{"formula": "Hf2Pt2S3Se5", "sg": "Cm", "xc": "PET-OMat-S+D3(BJ) (machine-learned potential)", "polycrystalline shear modulus in the Voigt-Reuss-Hill approximation [GPa]": 21.60, "Young's modulus E in the Hill approximation [GPa]": 55.15, "Poisson's ratio (Voigt–Reuss–Hill average)": 0.276}
{"formula": "Pt₉NiSi₅", "sg": "I4̄m2", "case": "neutral silicon vacancy (site 1 of 3), 30-atom cell", "xc": "PBEsol+DMFT", "largest paramagnetic-state d-shell local moment at long times [μ_B]": 0.051, "highest instantaneous on-site magnetic moment of the d electrons [μ_B]": 0.986}